DFT results

With DFT-r2SCAN, we obtain for an isolated 0.71 nm thick (111) slab of cubic ScAl₃ (Pm-3m) (3 atomic layers thick, top surface covered by an ordered chlorine overlayer at 3.5 atoms nm⁻², T = 300 K, current ∥ [10-1]) (remark: not checked against measurements) a σ/σ_bulk (same constant τ) of 0.210.
Calculations on an isolated 0.83 nm thick (100) slab of orthorhombic IrSi (Pnma) ([010] transport at 300 K, 9 atomic layers, two Si-terminated surfaces with an as-cut outer Si–Ir interlayer distance of 1.00 Å) with DFT-r2SCAN (remark: not checked against measurements) yield a σ/σ_bulk (same constant τ) of 0.507.